Calculations on AgYSrSe3 (#11) (600 K) with r²SCAN+rVV10 yield a lattice thermal conductivity of 0.81 W/(m K), an isotopically pure lattice thermal conductivity of 0.81 W/(m K), a lattice thermal conductivity in 100 nm grains of 0.69 W/(m K), a lattice thermal diffusivity of 0.51 mm²/s, an isochoric heat capacity of 1.58 MJ/(m³ K) and a heat capacity weighted anharmonic linewidth percent of frequency of 7.1.
Calculations on Cu3TaSe2S2 (Cmm2) (at 600 K) with DFT (r2SCAN) yield a lattice thermal conductivity (a) of 2.5 W/(m K), a lattice thermal conductivity (b) of 2.3 W/(m K) and a lattice thermal conductivity (c) of 2.3 W/(m K).